{"formula": "monoclinic KY2BiS6", "sg": "Cm, no. 8", "xc": "HSE06+D3", "net spin moment [μ_B/atom]": 0.0}
{"formula": "orthorhombic SbTeI", "sg": "Pnma, no. 62", "xc": "DFT-r2SCAN", "net spin moment [μ_B/atom]": 0.0}
{"formula": "rhombohedral Ba3Cd2O3Se2", "sg": "R3m, no. 160", "xc": "r2SCAN+rVV10", "net spin moment [μ_B/atom]": 0.0}
{"formula": "TlNbWO6", "sg": "Ima2", "xc": "DFT-HSE06", "net spin moment [μ_B/atom]": 0.0}
{"formula": "C14 NbCo2", "sg": "P63/mmc", "xc": "DFT-r2SCAN", "net spin moment [μ_B/atom]": 1.3}
{"formula": "CuSiB6", "sg": "R-3m", "xc": "r2SCAN+rVV10", "net spin moment [μ_B/atom]": 0.0}
{"formula": "orthorhombic EuMgGa", "sg": "Pnma, no. 62", "xc": "DFT-PBE", "net spin moment [μ_B/atom]": 0.0}
{"formula": "monoclinic NiOsTaTe2", "sg": "P21, no. 4", "xc": "r2SCAN+rVV10", "net spin moment [μ_B/atom]": 0.0}
{"formula": "orthorhombic Hg5Cd2Se2I10", "sg": "Amm2, no. 38", "xc": "DFT-PBE", "net spin moment [μ_B/atom]": 0.0}
{"formula": "hexagonal TaCrGe", "sg": "P-62m, no. 189", "xc": "DFT-r2SCAN", "net spin moment [μ_B/atom]": 0.8}
{"formula": "rhombohedral RbTlBi2S4", "sg": "R-3m, no. 166", "xc": "r2SCAN+rVV10", "net spin moment [μ_B/atom]": 0.0}
{"formula": "trigonal Zr4HgF2", "sg": "P-3m1, no. 164", "xc": "DFT-r2SCAN", "net spin moment [μ_B/atom]": 0.0}
{"formula": "cubic Mn(SeO3)2", "sg": "Pa-3, no. 205", "xc": "DFT-r2SCAN", "net spin moment [μ_B/atom]": 0.0}
{"formula": "monoclinic Cu2O2(SO4)", "sg": "C2/c, no. 15", "xc": "DFT-r2SCAN", "net spin moment [μ_B/atom]": 0.2}
{"formula": "RhCuZn2", "sg": "P4/mmm", "xc": "DFT-r2SCAN", "net spin moment [μ_B/atom]": 0.0}
{"formula": "trigonal Th2H2Se", "sg": "P-3m1, no. 164", "xc": "DFT-r2SCAN", "net spin moment [μ_B/atom]": 0.0}
{"formula": "hexagonal CrB2", "sg": "P63/mmc, no. 194", "xc": "DFT-r2SCAN", "net spin moment [μ_B/atom]": 0.0}
{"formula": "monoclinic Y2Sc5Cl10", "sg": "C2/m, no. 12", "xc": "DFT-r2SCAN", "net spin moment [μ_B/atom]": 0.1}
{"formula": "SiO2", "sg": "P21", "xc": "DFT-r2SCAN", "net spin moment [μ_B/atom]": 0.0}
{"formula": "tetragonal Sr2NbVO6", "sg": "I4/m, no. 87", "xc": "r2SCAN+U", "net spin moment [μ_B/atom]": 0.0}
{"formula": "NiBe2B", "sg": "Fm-3m", "xc": "DFT-PBE", "net spin moment [μ_B/atom]": 0.0}
{"formula": "tetragonal Tl3CrCl5", "sg": "I4/mcm, no. 140", "xc": "r2SCAN+U+rVV10", "net spin moment [μ_B/atom]": 0.0}
{"formula": "hexagonal WOsB3", "sg": "P63mc, no. 186", "xc": "DFT-r2SCAN", "net spin moment [μ_B/atom]": 0.0}
{"formula": "RbFe2F6", "sg": "Imma", "xc": "DFT-r2SCAN", "net spin moment [μ_B/atom]": 0.0}